{"compound": "AlNi₃Pd₃Pt", "space_group": "C2/c, #15", "method": "HSEsol", "near-EF spin polarization [%]": -23.59, "maximum local spin moment [Bohr magnetons]": 1.093}
{"compound": "Cu₂O₈Ru₃", "space_group": "C2/m, #12", "system": "(100) surface, 4.7 Å film", "method": "r2SCAN", "remark": "doubtful: the cells may be in different spin or electronic states, so their differences needn't come from the stated change", "near-EF spin polarization [%]": 53.12}
{"compound": "Fe₁₁Si₅", "space_group": "Pm-3m, #221", "system": "gold incorporated on the silicon sublattice (site 2 of 3), 1 in 10", "method": "r2SCAN", "remark": "doubtful: the cells may be in different spin or electronic states, so their differences needn't come from the stated change", "near-EF spin polarization [%]": -40.51, "total spin magnetic moment of the cell [Bohr magnetons]": 45.77}
{"compound": "FePdRh", "space_group": "P4/nmm, #129", "system": "(110) surface, 3.8 Å film", "method": "PBEsol", "near-EF spin polarization [%]": -19.78, "maximum local spin moment [Bohr magnetons]": 3.120}
{"compound": "FeNi₂Pd₈", "space_group": "C2/m, #12", "method": "r2SCAN", "near-EF spin polarization [%]": -55.10, "maximum local spin moment [Bohr magnetons]": 3.587}
{"compound": "CmAs", "system": "(001) film, about 12 Å thick, with Y for the outermost Cm", "method": "PBEsol", "remark": "doubtful", "near-EF spin polarization [%]": 33.84}
{"compound": "Co₃Fe₄", "system": "(001) film, about 10 Å thick ({100} on the underlying cubic axes), with Cr for the outermost Fe", "method": "PBEsol", "remark": "doubtful", "near-EF spin polarization [%]": 40.47}
{"compound": "EuHg", "space_group": "Pm-3m, #221", "system": "(110) surface, 10.7 Å film", "method": "HISS", "near-EF spin polarization [%]": -9.13, "maximum local spin moment [Bohr magnetons]": 7.069}
{"compound": "CoFeNi", "space_group": "Pnma, #62", "system": "(001) surface, 14.9 Å film", "method": "r2SCAN", "remark": "doubtful: the cells may differ in a second way, such as a distortion that only some of them made, so their differences needn't come from the stated change", "near-EF spin polarization [%]": -58.31, "maximum local spin moment [Bohr magnetons]": 3.203}
{"compound": "EuIn4", "space_group": "C2/m", "system": "(100) surface, 11.1 Å film", "method": "PBEsol", "near-EF spin polarization [%]": 30.18, "maximum local spin moment [Bohr magnetons]": 6.864}
{"compound": "Mg₂Ru₂Sn", "system": "(100) film, about 10 Å thick (on the ordered crystal's own axes), with Zn for the outermost Mg", "method": "HISS", "near-EF spin polarization [%]": -3.68, "maximum local spin moment [Bohr magnetons]": 1.895}
{"compound": "manganese (Mn)", "space_group": "I-43m, #217", "system": "substitutional silver impurity (site 4 of 4), 1 in 29", "method": "r2SCAN", "remark": "doubtful", "near-EF spin polarization [%]": -9.67, "maximum local spin moment [Bohr magnetons]": 4.012}